Simulation summary

GGA-PBEsol predicts that Ru cluster with 5 atoms on Mo(110) (lowest form found, unreacted with the surface) (remark: the same calculation in r2SCAN+rVV10 missed its lab check) has an E_b = [n E_adatom/slab − E_cluster/slab − (n − 1) E_slab]/n of 0.13 eV, an energy cost of splitting off one atom as an isolated adatom of 0.15 eV, an energy per atom relative to the bulk metal of 0.44 eV, an average binding energy per atom of the supported cluster, free-atom reference (positive = bound) of 7.33 eV and an energy cost of dividing into two surface-bound clusters with 3 and 2 atoms of 0.35 eV.
RPBE gives a 6-atom W cluster on TiN(111), with a full layer of O in the places of the next N (lowest form found, unreacted with the surface) (remark: the same calculation in r2SCAN+rVV10 missed its lab check; an idealized termination) an E_b = [n E_adatom/slab − E_cluster/slab − (n − 1) E_slab]/n of 1.32 eV, an energy cost of splitting off one atom as an isolated adatom of 1.56 eV, an energy per atom relative to the bulk metal of 2.80 eV and an average binding energy per atom of the supported cluster, free-atom reference (positive = bound) of 4.85 eV.